Calculated properties

r2SCAN with HSE06 band edges run on ordered Hf0.5Zr0.5O2 [Cmmm, no. 65], point defect Cr_Zr (remark: less sure for a partly filled d or f shell; the host's gap may be too narrow; this method missed its lab check) finished: (2+/+) thermodynamic transition level above the valence band edge = 0.82 eV, (2+/+) thermodynamic transition level below the conduction band edge = 4.48 eV, (+/0) thermodynamic transition level above the valence band edge = 1.12 eV, (+/0) thermodynamic transition level below the conduction band edge = 4.17 eV, (0/-) thermodynamic transition level above the valence band edge = 1.66 eV, (0/-) thermodynamic transition level below the conduction band edge = 3.64 eV
r2SCAN with HSE06 band edges run on cubic Sc2O3, point defect Nb_Sc, 8a site, CN = 6 (O), d_avg = 2.12 Å (remark: less sure for a partly filled d or f shell; the host's gap may be too narrow) finished: (-/2-) thermodynamic transition level above the valence band edge = 5.39 eV, (-/2-) thermodynamic transition level below the conduction band edge = 0.30 eV
dielectric-dependent range-separated hybrid r2SCAN run on WS2 (2H, freestanding monolayer, 2% biaxial tension) with P in place of one S atom (remark: such values missed their lab check) finished: (0/-) thermodynamic transition level above the valence band edge = 0.94 eV, (0/-) thermodynamic transition level below the conduction band edge = 1.48 eV, vacuum-referenced (0/-1) charge transition level = -5.38 eV
r²SCAN run on hexagonal La2O3 [P-3m1], N on O's site, net spin 0 μB at charge +7 and 1 μB at charge +6, in a metastable form at charge +7 (remark: it has rearranged away from the named sites; one charge is never the lowest (negative U); an unsure charge correction; one charge would lose its carrier to a band; the host itself traps this carrier about as well; this method missed its lab check) finished: (7+/6+) thermodynamic transition level above the valence band edge = -0.68 eV, (7+/6+) thermodynamic transition level below the conduction band edge = 4.90 eV
DD-PBE0 on r2SCAN geometries run on one excess La atom in amorphous Si-rich silicon nitride (SiN) hydrogenated to 13 at.% H, mean of per-cell minimum-energy sites (remark: not checked against measurements; the glass is a bond-switching model) finished: (3+/+) thermodynamic transition level above the valence band edge = 1.09 eV
HSE run on beta-Si3N4, H_i-V_N, N site, CN = 3 (Si), d_avg = 1.74 Å, M = 0 μB (q = 0), 1 μB (q = -1), metastable at q = 0 (remark: one charge is never the lowest (negative U)) finished: (0/-) thermodynamic transition level above the valence band edge = 3.88 eV, (0/-) thermodynamic transition level below the conduction band edge = 1.88 eV
HSE run on ordered In0.125Al0.875N [Cm, no. 8], point defect Li_Al, ordered alloy, Wyckoff position 2a, coordinated by 4 N at an average distance of 1.91 Å (remark: a charge may not be stable; the host's gap may be too narrow) finished: (4+/3+) thermodynamic transition level above the valence band edge = 0.12 eV, (4+/3+) thermodynamic transition level below the conduction band edge = 4.42 eV, (3+/2+) thermodynamic transition level above the valence band edge = 0.28 eV, (3+/2+) thermodynamic transition level below the conduction band edge = 4.26 eV, (2+/0) thermodynamic transition level above the valence band edge = 0.29 eV, (2+/0) thermodynamic transition level below the conduction band edge = 4.25 eV
r²SCAN run on Ge-I, point defect Hg_Ge, ground-state structure at each charge state q finished: (-/2-) thermodynamic transition level above the valence band edge = 0.21 eV, ∂(ε(-1/-2) − E_VBM)/∂P = 10 meV/GPa, shift per unit pressure of the (-1/-2) trap depth measured from the conduction band edge, E_C − E_T = 37 meV/GPa; vs observed: Ge (Fd-3m): defect level above the valence band 0.23 eV (for Hg, double acceptor, second level)